Calculated properties

4H-SiC in P63mc, Ga on Si's site, 4H polytype, charge 0, spin 1/2, on the hexagonal site of Si, about C1 symmetry by PBEsol on HSE06 geometries -> sum of C atomic spin populations 0.90 electrons, sum of Ga atomic spin populations 0.02 electrons, sum of Si atomic spin populations 0.08 electrons
gas-phase reaction Cu(dmap)2 → Cu(CH3N(CH2)CH2CH(CH3)O) + Hdmap, Hdmap: 1-dimethylamino-2-propanol, dmap: 1-dimethylamino-2-propoxide by transition-state theory on r²SCAN-D4//PBE0-D3(BJ) with Lindemann falloff (remark: the same calculation in ωB97M-V missed its lab check on main-group rates; the saddle lies below the separated products) -> log10 of the rate coefficient in s⁻¹ at 300 °C with N2 as bath gas at 100 Pa -3.4
amorphous oxide of Ga and Zn in the atomic ratio 5:1, O atom (bonded to 3 Ga; 2.67 Å from the defect) at interstitial H (charge -1; as H on metal; nearest metals Ga at 1.6 Å, Ga at 2.4 Å, Ga at 2.9 Å, Ga at 3.0 Å and Zn at 3.1 Å) by LAK on r²SCAN geometries (remark: such values missed their lab check; a learned potential made the glass; usually not the lowest form at this charge) -> nuclear quadrupole coupling constant C_Q of ¹⁷O 3.72 MHz
amorphous HfO2 with 6.7 OH/nm², tetrakis(dimethylamido)hafnium adsorbed on a full inhibitor layer of benzenethiol (bound by PhSH + OH* → C6H5S* + H2O; 4.2 per nm²), 1.19 nm² cell by transition-state theory on optB88-vdW//r²SCAN+rVV10 (remark: not checked against measurements; one patch of a glass that a learned potential made; with estimated vibrations) -> E_a(molecular desorption, 250 °C) in the Arrhenius rate law 0.89 eV, decadic logarithm of the molecular desorption rate constant in s⁻¹ at 150 °C 8.5, decadic logarithm of the molecular desorption rate constant in s⁻¹ at 250 °C 10.5, decadic logarithm of the molecular desorption rate constant in s⁻¹ at 350 °C 11.9